DFT results

Within RPBE, diffusion of the pair of substitutional Sb and a vacancy on Si sites along the (110) twin boundary in MnP-type NiSi (remark: not checked against measurements) is found to have a defect formation energy at the boundary minus that of the same defect in bulk NiSi of -0.80 eV.